Computed values

compound & symmetry & system & theory & remark & result \\
\hline
gaseous GaEt2Cl & - & name: chlorodiethylgallium & B2GP-PLYP-D3(BJ)//ωB97X-D3(BJ) & not checked against measurements & adiabatic ionization energy 8.70 eV; adiabatic electron affinity 0.45 eV; anion vertical detachment energy 1.44 eV \\
Ru(cyclo[C(CH(CH3)2)CHCHC(CH2)CHCH])(chd) adsorbed on Ru(0001) & - & chd: 1,3-cyclohexadiene & r2SCAN+rVV10//rev-vdW-DF2 & the same calculation in rev-vdW-DF2 missed its lab check & formation energy (against Ru(s), CH4(g) and H2(g)) 13.11 eV \\
Al₂Cu & I4/mcm, #140 & vacancy-mediated gold diffusion, on Al's site, paired with a vacancy of Al & RPBE on r2SCAN geometries & not checked against measurements; an upper bound; activation energies built on it missed their lab check & migration barrier (along [001]) 0.44 eV; upper bound on the migration barrier (within the (110) plane) 0.65 eV; upper bound on the migration barrier (in all three dimensions) 0.75 eV; top of the highest hop in which the guest moves (above the lowest guest-vacancy pair) 0.31 eV \\
LaAlO₃ (perovskite) & - & (001) film at -1% biaxial strain, space group I4/mcm & r2SCAN+rVV10 & not checked against measurements & share of O in the valence band edge 0.96; share of La in the conduction band edge 0.90; share of O in the conduction band edge 0.10 \\
aqueous equilibrium [WO2F(OH)2(H2O)]⁻ ⇌ [WO3F(OH)]²⁻ + H2O + H⁺ & - & - & ωB97M-V/SMD//B3LYP-D4 with 12 explicit outer waters & this method missed its lab check; the method's mean absolute error on like measurements is 1.6 log units & pKa at 25 °C 9.6; standard Gibbs energy of reaction at 25 °C 54.5 kJ/mol \\
second activated complex formed as HCl splits the gallium–oxygen bond of Ga(OH)F(H₂O)-OGa(OH)₂(H₂O) (a cluster mimicking Ga₂O₃) in aqueous solution & - & 3 further explicit waters, etchant at 1 mol/L, its parts already together, a path on which the metal first binds the new group; at this point: Ga-O breaks & ωB97M-V/SMD//B3LYP-D4 & - & Ga-O Wiberg bond order (bond to the leaving group) 0.11; intrinsic atomic orbital charge on the central Ga 1.26 e; intrinsic atomic orbital charge on the leaving O -0.84 e \\
the gas-phase reaction Ge(NMe2)2 → GeH(NMe2) + MeN=CH2 & - & - & transition-state theory on ωB97M(2)//PBE0-D3(BJ) & not checked against measurements & log10 of the high-pressure rate constant in s⁻¹ (200 °C) -4.3; log10 of the high-pressure rate constant in s⁻¹ (300 °C) -1.1; log10 of the high-pressure rate constant in s⁻¹ (400 °C) 1.1 \\
the gas-phase dissociative ionization e⁻ + SiBrI → SiI + Br⁺ + 2 e⁻ & - & - & PBE0-D3(BJ)//ωB97X-D3(BJ) & not checked against measurements & thermochemical threshold energy at 0 K 15.36 eV \\
an O vacancy in amorphous Ga-Zn oxide (Ga:Zn = 1:5) & - & mean over samples & DFT-HSE06 & a learned potential made the glass; not checked against measurements; the RPA puts such levels lower in energy & transition level below conduction band (+2/0, between each charge's most stable site) 0.06 eV \\
clean copper (111) surface & - & reaction Ru(dmbd)(CO)3 → Ru(CO)3* + dmbd* (Ru(dmbd)(CO)3 = tricarbonyl(2,3-dimethylbutadiene)ruthenium) at a full inhibitor layer of butylphosphonic acid (bound by BuPO3H2 → PC4H10O3* + ½ H2; 5.4 per nm²), 1.48 nm² cell, gas at 10 Pa & transition-state theory on r2SCAN+rVV10 & not checked against measurements; a surface atom is drawn up, over an unknown barrier; from a constrained structure, not a true saddle; its electronic state is in doubt; the final products' energy is unknown; the top may be a constrained point on the way into the layer; with estimated vibrations & log10 of the net rate per site in s⁻¹, ignoring competing reactions (150 °C) -45.5; log10 of the net rate per site in s⁻¹, ignoring competing reactions (250 °C) -37.5; log10 of the net rate per site in s⁻¹, ignoring competing reactions (350 °C) -32.0 \\
bare cubic TaN(100), distorted & - & surface Ta atom (bonded to 4 N, and to N of the adsorbate; 0.6 Å below the adsorbate-free surface's top heavy atom) beside reacted trisilylamine (split into SiH2 (on N and Ta), 3 × H (on Ta) and H4NSi2 (on N and Ta)), coverage 0.65 per nm² & PBEsol ΔSCF on r2SCAN+rVV10 geometries & its lab check passed, but had no case like this; the thin slab distorts; the surface is metastable, as it has a lower form; the slab is probably too thin, so it may be 0.4 eV off; its calibration, in a metal, may not carry over; other products may be lower & core-level Ta 4f7/2 binding energy (from the Fermi level, calibrated to one measured line) 23.44 eV \\
diamond cubic Si & Fd-3m & As on Si's site next to Pt on Si's site, charge 0, spin 1/2, about Cs symmetry, nucleus: Pt with 3 Si at 2.31 to 2.33 Å and 1 As at 2.43 Å, part of the defect and with the most spin & DD-PBE0 on HSE06 geometries & - & net spin on the atom (in its Voronoi cell) 0.221 electrons \\
amorphous In-Ga-Zn oxide (In:Ga:Zn = 2:3:1) & - & In atom (neighbours O at 2.10, 2.16, 2.20 and 2.32 Å; nearest metal Ga at 3.02 Å; 2.14 Å from the defect) with the most spin in its sphere at an O vacancy (charge +1; the missing O was bonded to 1 In, 1 Ga and 1 Zn; nearest metals Ga at 1.7 Å, Zn at 2.0 Å, In at 2.1 Å, In at 3.2 Å and Zn at 3.5 Å) & HSE06 on r2SCAN geometries & a learned potential made the glass; this form is never the stable one in HSE06 & net s spin on the atom (in its PAW sphere) 0.201 electrons; net p spin on the atom (in its PAW sphere) 0.099 electrons; net d spin on the atom (in its PAW sphere) 0.004 electrons \\
dissociative attachment (e + SBr → S + Br⁻, gas phase) & - & - & r2SCAN-D4//ωB97X-D3(BJ) & not checked against measurements & thermochemical threshold energy at 0 K -0.64 eV \\
the hcp Ru(0001) / 11 atomic planes of Ta-terminated WC-type TaN(0001) / hcp Ru(0001) junction & - & listed from the bottom up, matched at 16:13:16 surface cells, strained by up to 1.4%, each crystal's close-packed rows turned from the last one's by 14° then 14° & DFT-PBEsol & the same calculation in r2SCAN missed its lab check; an idealized interface & work of adhesion (between the TaN and the upper Ru) 5.76 J/m² \\
centrosymmetric orthorhombic (Pbcn) HfO₂ with C dopants on 3.12% of the metal sites & - & stress-free, one quasi-random Hf31CO64 cell & DFT-r2SCAN & not checked against measurements & shortest edge of the pseudocubic cell 4.886 Å; middle edge of the pseudocubic cell 5.223 Å; longest edge of the pseudocubic cell 5.754 Å \\
amorphous InGaZnO₄ with a low mass density of 4.75 g cm⁻³ & - & Ga atom (bonded to 5 O at 1.85 to 2.15 Å), defect-free, quenched sample 8 & DFT-r2SCAN & such values missed their lab check; a learned potential made the glass & quadrupole coupling C_Q of ⁷¹Ga -24.0 MHz; field-gradient asymmetry η 0.18 \\
amorphous SiO2 with 4.1 OH per nm² & - & reaction O-H* + HfCl4 → O-HfCl3* + HCl at a full inhibitor layer of 1,2,4-triazole (bound by triazole + OH* → C2H2N3* + H2O; 3.4 per nm²), 1.45 nm² cell, gas at 10 Pa & transition-state theory on ωB97M-V//r2SCAN+rVV10 & not checked against measurements; one patch of a glass that a learned potential made; the slab has a lower form; with estimated vibrations & log10 of the rate constant of the reaction from the adsorbed state in s⁻¹ (250 °C) -10.8 \\
Pd_3 cluster supported on a MoS₂ monolayer & - & unreacted with the surface & rev-vdW-DF2 & the same calculation in r2SCAN+rVV10 missed its lab check & energy of the heaped or upright form less the flat-lying form 1.30 eV \\
coherent epitaxial Al layer on clean TaC(100) & - & - & r2SCAN+rVV10 & this method missed its lab check on wetting & energy per atom to add monolayer 1 from the unstrained bulk metal (negative if it wets) 0.08 eV; energy per atom to add monolayer 2 from the unstrained bulk metal -0.03 eV; energy per atom to add monolayer 3 from the unstrained bulk metal 0.27 eV; change in surface energy from the first monolayer, against the bulk metal 0.13 J/m²; binding energy per atom of the first monolayer against free atoms (positive if bound) 3.66 eV \\
Al(N(CH₃)₂)2Cp adsorbed on the Al/Co-terminated CoAl(110) surface & - & - & rev-vdW-DF2 & the program warned about an electronic state & longest C-N bond length within the adsorbate 1.48 Å; longest C-C bond length within the adsorbate 1.53 Å; Al-C bond length within the adsorbate 2.14 Å \\
reaction Mo(CH2CHCH2)Cp(CO)2* → Mo(CH2CHCH)Cp(CO)2* + H* on Mo(110) precovered with 1.1 (Cp) per nm² & - & 1.75 nm² cell & rev-vdW-DF2 & this method missed its lab check on clean surfaces' barriers & energy of the transition state relative to the gas-phase reactant -4.54 eV; energy of the transition state less that on the clean surface, both relative to the gas -0.16 eV \\
amorphous indium zinc oxide with an atomic In:Zn ratio of 2:1 & - & random atom, defect-free & LAK ΔSCF on r2SCAN geometries & not checked against measurements; a learned potential made the glass & core-level In 3d binding-energy shift (relative to its element's mean in the defect-free film, mean over 4 sites) -0.10 eV; core-level In 3d binding-energy shift (relative to its element's mean in the defect-free film, lowest of 4 sites) -0.26 eV; core-level In 3d binding-energy shift (relative to its element's mean in the defect-free film, highest of 4 sites) 0.04 eV; scatter (1σ) of the core-level In 3d binding-energy shift (over 4 sites) 0.13 eV; core-level O 1s binding-energy shift (relative to its element's mean in the defect-free film, mean over 16 sites) 0.00 eV; core-level O 1s binding-energy shift (relative to its element's mean in the defect-free film, lowest of 16 sites) -0.53 eV \\
Hg₇K₂ & P-3m1, #164 & r2SCAN structure & DFT-PBEsol & - & ballistic conductance per area (across the (0001) plane) 0.292 ×10¹⁵ S/m²; ballistic conductance per area (across the (10-10) plane) 0.312 ×10¹⁵ S/m²; ballistic conductance per area (across the (11-20) plane) 0.320 ×10¹⁵ S/m²; ballistic conductance per area (across the (10-11) plane) 0.324 ×10¹⁵ S/m² \\
gaseous Ru(dmbd)(CO)3 & - & name: tricarbonyl(2,3-dimethylbutadiene)ruthenium & ωB97M-V without VV10//ωB97X-D3(BJ) & not checked against measurements & mean static electronic polarizability 22.2 Å³ \\
an isolated pair of neutral Y and In atoms & - & lowest electronic state found, spin-unrestricted & scalar-relativistic CCSD(T) & unlike r2SCAN's & net number of unpaired spins (0.4 Å apart) 0.00; net number of unpaired spins (0.45 Å apart) 4; net number of unpaired spins (0.8 Å apart) 0.00; net number of unpaired spins (0.9 Å apart) 0.00; net number of unpaired spins (1.3 Å apart) 0.00; net number of unpaired spins (1.4 Å apart) 0.00 \\
GaP & - & substitutional silicon on the gallium site & DFT-r2SCAN & - & Bader charge of the Si atom (defect charge +1) 2.03 e; Bader charge of the Si atom (defect charge 0) 1.85 e \\
rutile TiO2 with 1 Al for Ti and 1 Ta for Ti in 8 formula units & - & lowest arrangement found, (101) film clamped to the lattice of RuO2, space group P1, the ideal rutile cell's axes & PBEsol on r2SCAN+rVV10 geometries & not checked against measurements; for one orientation of the dopants & mean Born effective charge of Ta along a 7.30 e; mean Born effective charge of Ta along b 7.06 e; mean Born effective charge of Ta along c 8.59 e; mean Born effective charge of O along a -3.01 e; mean Born effective charge of O along b -2.89 e; mean Born effective charge of O along c -3.40 e \\
AlPd & P2₁3, #198 & palladium-on-aluminum antisite defect & PBEsol + dilute-defect thermodynamics & not checked against measurements & effective (Arrhenius) formation energy at 300 °C (stoichiometric crystal) 1.59 eV; effective (Arrhenius) formation energy at 300 °C (0.2 at.% excess Al) 3.18 eV; effective (Arrhenius) formation energy at 300 °C (0.2 at.% excess Pd) 0.00 eV \\
fluorosilicate glass (SiOF) with 7% F (modelled as Si36F8O68) & - & one N2 molecule & PBE0-D3(BJ) on r2SCAN+rVV10 geometries & not checked against measurements; the glass is a bond-switching model & solution energy at the lowest site (from the free gas, negative if bound, median over 5 cells) -0.26 eV \\
Ti-substituted CoSi₂(111) (Si-terminated, one Si → Ti, site depth 6.1 Å) & - & - & RPBE on rescaled rev-vdW-DF2 geometries & the same calculation in rev-vdW-DF2 missed its lab check on pure metals; the thin clean slab is slightly more stable with its upper planes slid & substitution energy (Ti taken from solid Ti, Si returned to solid Si) -0.17 eV \\
a vacancy of S beside a vacancy of S in the same plane in free-standing monolayer WSSe (Janus 2H) & - & - & r2SCAN+rVV10 & such values missed their lab check & transition level above valence band (0/-1) 1.62 eV; transition level below conduction band (0/-1) 0.23 eV; transition level relative to the vacuum level (0/-1) -4.04 eV \\